{"compound": "AlVS4", "space_group": "I222", "system": "(100) surface", "method": "r2SCAN+rVV10", "surface energy per unit area [J m⁻²]": 0.13}
{"compound": "K2HgCdSb2", "space_group": "P-6m2", "system": "(11-23) surface", "method": "r2SCAN+rVV10", "surface energy per unit area [J m⁻²]": 0.50}
{"compound": "fluorite-type nickel disilicide", "system": "(111) surface plane, spin-paired calculation", "method": "DFT (r2SCAN)", "surface energy per unit area [J m⁻²]": 1.14}
{"compound": "Hf₂TeO₆", "space_group": "P3̄1m", "system": "(0001) surface plane", "method": "r2SCAN+rVV10", "remark": "may be polar", "surface energy per unit area [J m⁻²]": 2.03}
{"compound": "lithium beryllium antimonide (LiBeSb)", "space_group": "R3m", "system": "(112̄0) surface plane", "method": "r2SCAN+rVV10", "surface energy per unit area [J m⁻²]": 0.86}
{"compound": "carborundum", "space_group": "Pnnm", "system": "(031) surface plane", "method": "DFT (r2SCAN)", "surface energy per unit area [J m⁻²]": 2.68, "measured": "SiC (phase not stated): mean surface energy 2.8 J/m² (ceramic)"}
{"compound": "thallium magnesium oxide (Tl₂Mg₂O₅)", "space_group": "P6₃/mmc", "system": "(101̄0) surface plane", "method": "DFT (r2SCAN)", "surface energy per unit area [J m⁻²]": 0.78}
{"compound": "KPtSi2P", "space_group": "I4mm", "system": "(110) surface", "method": "DFT (PBEsol)", "surface energy per unit area [J m⁻²]": 0.69}
{"compound": "hafnium selenide (Hf₃Se₄)", "space_group": "P6₃/m", "system": "(213̄0) surface plane", "method": "DFT (r2SCAN)", "surface energy per unit area [J m⁻²]": 0.76}
{"compound": "BaSr₂Ca₂Ge₂N₆", "space_group": "C2/m", "system": "(001) surface plane", "method": "DFT (r2SCAN)", "surface energy per unit area [J m⁻²]": 0.99}
{"compound": "strontium cadmium tin oxide (SrCdSn₂O₆)", "space_group": "R3̄", "system": "(0001) surface plane", "method": "DFT (r2SCAN)", "surface energy per unit area [J m⁻²]": 0.67}
{"compound": "SrAl2As2", "space_group": "P63/mmc", "system": "(10-10) surface", "method": "DFT (r2SCAN)", "surface energy per unit area [J m⁻²]": 0.71}